- LaRh2NiGa4 [R-3m], (10-10) surface, 6.0 Å film: PET-OMat-S (machine-learned potential) surface energy per unit area 1.32 J/m²